Simulation summary

Q: What does optB88-vdW give for a neutral Si-site vacancy (site 1 of 4) in ordered Hf$_{0.5}$Ti$_{0.5}$Si$_2$ in No. 51 (48-atom cell, μ$_i$ = μ$_i$(pure element)) (remark: doubtful: it includes the strain energy of another functional's geometry)?
A: The E$_{form}$ is 0.29 eV.

Q: What does DFT (r2SCAN) give for a neutral Ti-site vacancy in PdTiZr in No. 123 (54-atom cell, μ$_i$ = μ$_i$(pure element))?
A: The E$_{form}$ is 2.64 eV.

Q: What does hybrid DFT (HSE06) give for a neutral Ca vacancy in Ca4InSb in P4/mmm (24-atom cell, from the pure elements) (remark: doubtful: it includes the strain energy of another functional's geometry)?
A: The E$_{form}$ is 1.81 eV.

Q: What does optB88-vdW give for a neutral Ag-on-Au antisite in AuAgTe4 in P2/c (24-atom cell, from the pure elements) (remark: doubtful: it includes the strain energy of another functional's geometry)?
A: The E$_{form}$ is 0.26 eV.

Q: What does DFT (r2SCAN) give for a neutral Ge-site vacancy (10-fold site) in Ni$_7$Ge$_4$ in No. 187 (33-atom cell, Ni-rich growth conditions)?
A: The E$_{form}$ is 0.55 eV.

Q: What does PET-MAD-S 1.6 (machine-learned potential) give for a neutral Nb vacancy in Nb2CuC in P63/mmc (32-atom cell, from the pure elements)?
A: The E$_{form}$ is 3.58 eV.

Q: What does optPBE-vdW give for neutral Cr on the Cu site (next to 12 Cu) in Cu$_7$Cr in No. 225 (32-atom cell, Cu-rich growth conditions)?
A: The E$_{form}$ is -0.07 eV.

Task: estimate the DFT (PBEsol) result for a neutral Ag vacancy in BeAgVO4 in I-4 (35-atom cell, from the pure elements).
Answer: E$_{form}$ 0.71 eV